First-principles data

[r²SCAN] monoclinic Y2IrSn (space group P21/m): reflectivity at 450 nm = 40 %, reflectivity at 550 nm = 46 %, reflectivity at 633 nm = 51 %, reflectivity at 650 nm = 52 %
[r²SCAN+rVV10] rhombohedral CaIn2P2 (space group R-3m): ratio of bulk to shear moduli (K/G) = 1.58, P-wave velocity V_P = 5.05 km/s, transverse sound velocity = 2.96 km/s, Debye sound velocity v_D = 3.28 km/s, Debye temperature T_D = 336 K, minimal lattice thermal conductivity (k_min) = 0.72 W/m·K
[r²SCAN] Mg6Ni7Al16 (space group Fm-3m): V_zz at the Mg nucleus = 1.19 ×10²¹ V/m², Mg quadrupolar asymmetry parameter η_Q = 0.00, Mg quadrupolar coupling constant C_Q (absolute value) = 5.74 MHz, highest Mg NQR frequency = 1.72 MHz
[r²SCAN shifted to the HSE06 gap] tetragonal CaSb2O4 (space group P42/mbc): optical absorption edge at 1 μm⁻¹ (direct transitions only) = 4.08 eV, calculated E_onset − E_g = 0.48 eV, optical absorption edge at 10 μm⁻¹ (direct transitions only) = 4.43 eV, direct optical absorption coefficient α at λ = 589 nm = 0.00 per μm, ideal solar conversion efficiency of a 0.5 micron thick PV cell without phonon-assisted absorption = 0.0 %
[r²SCAN+rVV10] orthorhombic La6SnAs4 (space group Cmcm): N(E_F) including spin-orbit coupling = 0.33 per eV per atom
[r²SCAN+rVV10] C16H19ClFN (space group P-1): mean atomic volume = 9.2 Å3/atom
[r²SCAN+U] Co3AlO6 (space group C2/m): average net Bader charge per Co atom = 1.56 e, average net Bader charge per Al atom = 2.59 e, average net Bader charge per O atom = -1.21 e
[r²SCAN] monoclinic Ca3Mg2Al4 (space group C2/m): ε_2^inter(0.5 eV) = 23, ε_2^inter(0.75 eV) = 20, ε_2^inter(1 eV) = 25, ε_2^inter(1.25 eV) = 45, ε_2^inter(1.5 eV) = 43, ε_2^inter(2 eV) = 20
[r²SCAN] Zr2MoSi2 (space group P4/mbm): Mo quadrupolar coupling constant C_Q (absolute value) = 2.38 MHz, highest Mo NQR frequency = 0.715 MHz, V_zz at the Si nucleus = 2.04 ×10²¹ V/m², Si quadrupolar asymmetry parameter η_Q = 0.31
[r²SCAN+rVV10] orthorhombic Ag2SnSiTe4 (space group Fmm2): m*_DOS (electrons) = 0.22 m_e, N_C (300 K) = 2.7e+18 per cm³, CB1–CB2 separation = 1.58 eV, effective hole mass = 0.33 m_e, hole DOS mass m_dh = 1.1 m_e, effective valence band density of states (300 K) = 2.9e+19 per cm³
[r²SCAN+rVV10] monoclinic Tl3CrPu2Se6 (space group C2/m): mean atomic volume = 27.6 Å3/atom
[r²SCAN+rVV10] Rb4Ce3DyS8 (space group R-3m): spacing between the uppermost valence band and the next one of like spin = 0.00 eV, absolute energy difference between the majority- and minority-spin VBMs = 0.03 eV